Computed values

Q: What does MACE-MPA-0 (machine-learned potential) give for the (110) surface of Ba2Mg3Pt2 intermetallic (C2/m) (d_slab = 12.0 Å)?
A: The surface energy is 0.7 J/m².

Q: What does PBEsol give for Hf4In2BN (P-3m1)?
A: The elastic constant C33 is 242.6 GPa, the elastic constant C44 is 86.19 GPa, the Poisson's ratio (Hill average) is 0.233, the longitudinal speed of sound in a polycrystal is 4.607 km/s, the transverse speed of sound in a polycrystal is 2.719 km/s and the elastic Debye temperature is 345.6 K.

Task: estimate the WC result for the calcium cadmium antimonide Ca2CdSb2 (Pnma) (remark: doubtful: it includes the strain energy of another functional's geometry).
Answer: formation energy -0.8 eV per atom

Task: estimate the HSE12s+SOC result for a (100) film of Ta2WMn (about 9 Å thick ({110} on the underlying cubic axes), with Re for the outermost Mn).
Answer: work function 5.0 eV

Task: estimate the PBEsol result for the (001) surface of Ti5C4O (Immm) (d_slab = 15.2 Å).
Answer: surface energy 3.7 J/m²

Task: estimate the AM05 result for Ga substituting for In (Ga_In) (6-fold site) in CsIn3 intermetallic (F222) (substitution level 1/18) (remark: doubtful: it includes the strain energy of another functional's geometry).
Answer: substitution energy 0.1 eV

Q: What does PBEsol give for Ga substituting for Al (site 2 of 5) in InAl5P2Sb4 (Cm) (10% Ga)?
A: The computed gap between filled and empty levels is 0.085 eV.

Task: estimate the r²SCAN result for C substituting for N (C_N) (next to 3 Hf and 3 Nb) in hafnium titanium niobium nitride HfTiNbN3 (P3m1) (substitution level 1/27) (remark: doubtful: the result may have an error that comes from the set-up or the analysis).
Answer: density of states within about 0.4 eV of the Fermi level 0.359 states/eV per atom

Task: estimate the HSE12s+SOC result for In2Sn7 intermetallic (P-31m).
Answer: computed band gap 0.0 eV

Task: estimate the r²SCAN result for Co2Ni3 intermetallic (I4/mmm).
Answer: volume 11 Å³ per atom

Q: What does r²SCAN give for MgPb2SSe2 (Imm2)?
A: The volume is 26 Å³ per atom.

Q: What does OFR2 give for Ag4BiSb3O4S4 (I4mm)?
A: The hole mass (harmonic mean over directions) is 0.386 m_e.

Task: estimate the r²SCAN result for Mn substituting for Co (Mn_Co) (6-fold site) in inverse spinel NiCo2O4 (Imma) (substitution level 1/8).
Answer: substitution energy -2.1 eV

Task: estimate the HSE03 result for the (001) surface of CoPd2 (C2/m) (11.9 Å film).
Answer: work function 4.6 eV

Q: What does HSE06 give for the (10-11) surface of BaZn2Bi2 intermetallic (P-3m1) (d_slab = 10.8 Å)?
A: The electron affinity is 3.4 eV.

Task: estimate the r²SCAN result for BaSrGeO4 (P2_1/m).
Answer: formation energy -2.7 eV per atom

Q: What does PBEsol give for a (110) thin film of VNi intermetallic (around 9 Å thick, {100} surface in the parent cubic setting, substitutional Co on the outermost Ni sites)?
A: The mean distance to the nearest neighbour is 2.450 Å, the height between the outermost atoms is 7.065 Å and the distance from a replaced site to the nearest atom of the rest of the film is 2.424 Å.

Q: What does r2SCAN+SOC give for the (10-10) surface of MgLaCu2Ga2 intermetallic (P-3m1) (d_slab = 11.0 Å) (remark: doubtful: it includes the strain energy of another functional's geometry)?
A: The surface energy is 1.4 J/m².

Q: What does HSE06 give for the (10-10) surface of LaPt2PdSi2 (P-3m1) (10.9 Å film)?
A: The computed band gap is 0.0 eV.

Task: estimate the r²SCAN result for Hf substituting for Nb (site 2 of 2) in Ta2Nb2TiC5 (R3m) (1 in 8).
Answer: substitution energy -0.8 eV

Task: estimate the GAM result for La8AsP2NS3 (C2/m).
Answer: density of states within about 0.4 eV of the Fermi level 1.115 states/eV per atom and energy of mixing from La8P3NS3 and La8As3NS3 in the R-3m structure 2.891 meV/atom

Task: estimate the r²SCAN result for neutral B at an interstitial site (B_i) in LaYAl2 intermetallic (Fm-3m) (32-atom supercell, elemental reference states).
Answer: formation energy 0.9 eV

Q: What does HISS give for the (110) surface of Mg2TaPt3 (P4/mmm) (8.1 Å film)?
A: The work function is 4.5 eV.

Q: What does PBEsol give for the (010) surface of strontium tantalum fluoride SrTaF7 (P2_1/m) (d_slab = 7.2 Å)?
A: The electron affinity is 3.5 eV.